First-principles data

P2/c YTaO4(001) on Pnma BaI2(100) by r2SCAN+rVV10 with HSE06 band edges → valence-band edge of YTaO₄ above that of BaI₂ -2.46 eV, conduction-band edge of YTaO₄ above that of BaI₂ -0.727 eV
film of triclinic Bi₄O₇(010) on trigonal magnesium bromide (0001) by r2SCAN+rVV10 with HSE06 band edges → valence-band edge of Bi₄O₇ above that of MgBr₂ 3.18 eV, conduction-band edge of Bi₄O₇ above that of MgBr₂ -0.186 eV
film of tetragonal BaHfN₂(001) on orthorhombic strontium zirconate (010) by r2SCAN+rVV10 with HSE06 band edges → valence-band edge of BaHfN₂ above that of SrZrO₃ 1.80 eV, conduction-band edge of BaHfN₂ above that of SrZrO₃ -1.36 eV
film of orthorhombic antimony selenide (100) on tetragonal bismuth oxyiodide (001) by r2SCAN+rVV10 with HSE06 band edges → valence-band edge of Sb₂Se₃ above that of BiOI 1.36 eV, conduction-band edge of Sb₂Se₃ above that of BiOI 0.695 eV
P63/mmc BN(0001) on R-3m RbLaSe2(0001) by r2SCAN+rVV10 with HSE06 band edges → valence-band edge of BN above that of RbLaSe₂ -3.75 eV, conduction-band edge of BN above that of RbLaSe₂ -1.11 eV
film of orthorhombic scandium aluminate (100) on cubic ruthenium monosilicide (100) by r2SCAN+rVV10 with HSE06 band edges → valence-band edge of ScAlO₃ above that of RuSi -3.63 eV, conduction-band edge of ScAlO₃ above that of RuSi 2.21 eV
film of tetragonal barium ditelluride (100) on hexagonal molybdenum ditelluride (0001) by r2SCAN+rVV10 with HSE06 band edges → valence-band edge of BaTe₂ above that of MoTe₂ 0.751 eV, conduction-band edge of BaTe₂ above that of MoTe₂ 0.622 eV
film of rhombohedral RbHoO₂(0001) on cubic silicon(111), coincidence cell 2 by r2SCAN+rVV10 with HSE06 band edges (remark: 4f levels left out) → valence-band edge of RbHoO₂ above that of Si -0.184 eV, conduction-band edge of RbHoO₂ above that of Si 3.76 eV
film of cubic strontium fluoride (110) on silica(100) [P4₁2₁2], coincidence cell 2 by r2SCAN+rVV10 with HSE06 band edges → valence-band edge of SrF₂ above that of SiO₂ -0.706 eV, conduction-band edge of SrF₂ above that of SiO₂ 0.809 eV
film of orthorhombic strontium zirconate (010) on rock-salt magnesium oxide (100) by r2SCAN+rVV10 with HSE06 band edges → valence-band edge of SrZrO₃ above that of MgO -0.345 eV, conduction-band edge of SrZrO₃ above that of MgO -1.73 eV
film of cubic magnesium selenide (100) on cubic lithium telluride (110), coincidence cell 3 by r2SCAN+rVV10 with HSE06 band edges → valence-band edge of MgSe above that of Li₂Te 0.0374 eV, conduction-band edge of MgSe above that of Li₂Te -0.345 eV
film of orthorhombic silicon diselenide (110) on orthorhombic barium metasilicate (001) by r2SCAN+rVV10 with HSE06 band edges → valence-band edge of SiSe₂ above that of BaSiO₃ 0.499 eV, conduction-band edge of SiSe₂ above that of BaSiO₃ -3.30 eV
P4mm PbTiO3(100) on P42/nmc ZrO2(001) by r2SCAN+rVV10 with HSE06 band edges → valence-band edge of PbTiO₃ above that of ZrO₂ 1.92 eV, conduction-band edge of PbTiO₃ above that of ZrO₂ -0.910 eV
film of cubic calcium selenide (100) on monoclinic LSO(101̄) by r2SCAN+rVV10 with HSE06 band edges → valence-band edge of CaSe above that of Lu₂SiO₅ 2.79 eV, conduction-band edge of CaSe above that of Lu₂SiO₅ -0.882 eV
film of tetragonal AlInAs₂(100) [zincblende (110)] on rhombohedral Ba₃As₂O₈(0001) by r2SCAN+rVV10 with HSE06 band edges → valence-band edge of AlInAs₂ above that of Ba₃As₂O₈ 0.997 eV, conduction-band edge of AlInAs₂ above that of Ba₃As₂O₈ -3.87 eV
P2/c InNbO4(110) on Fm-3m PbSe(110) by r2SCAN+rVV10 with HSE06 band edges → valence-band edge of InNbO₄ above that of PbSe -3.34 eV, conduction-band edge of InNbO₄ above that of PbSe 1.22 eV
film of cubic strontium sulfide (100) on cubic indium phosphide (110), coincidence cell 2 by r2SCAN+rVV10 with HSE06 band edges → valence-band edge of SrS above that of InP -0.472 eV, conduction-band edge of SrS above that of InP 1.56 eV
film of orthorhombic TlAgTe(100) on trigonal silica(101̄0) by r2SCAN+rVV10 with HSE06 band edges → valence-band edge of TlAgTe above that of SiO₂ 4.15 eV, conduction-band edge of TlAgTe above that of SiO₂ -2.84 eV
film of orthorhombic calcium zirconate (100) on tetragonal copper indium diselenide (110), coincidence cell 2 by r2SCAN+rVV10 with HSE06 band edges → valence-band edge of CaZrO₃ above that of CuInSe₂ -3.09 eV, conduction-band edge of CaZrO₃ above that of CuInSe₂ 1.80 eV
film of tetragonal copper aluminum diselenide (101) on tetragonal copper indium sulfide (101) by r2SCAN+rVV10 with HSE06 band edges → valence-band edge of CuAlSe₂ above that of CuInS₂ -0.0480 eV, conduction-band edge of CuAlSe₂ above that of CuInS₂ 1.07 eV
film of scheelite-type CaZnF₄(001) on cubic silicon(100) by r2SCAN+rVV10 with HSE06 band edges → valence-band edge of CaZnF₄ above that of Si -5.72 eV, conduction-band edge of CaZnF₄ above that of Si 0.990 eV
film of monoclinic manganese phosphorus trisulfide (001) on hexagonal lead iodide (0001) [4H polytype] by r2SCAN+rVV10 with HSE06 band edges → valence-band edge of MnPS₃ above that of PbI₂ -0.234 eV, conduction-band edge of MnPS₃ above that of PbI₂ 0.554 eV
Fd-3m Ge(110) on Pnma CaZrO3(001), fit 2 by r2SCAN+rVV10 with HSE06 band edges → valence-band edge of Ge above that of CaZrO₃ 4.05 eV, conduction-band edge of Ge above that of CaZrO₃ -0.916 eV
film of orthorhombic KAs(001) on cubic rubidium hexachloroplatinate (110) by r2SCAN+rVV10 with HSE06 band edges → valence-band edge of KAs above that of Rb₂PtCl₆ 2.28 eV, conduction-band edge of KAs above that of Rb₂PtCl₆ 0.612 eV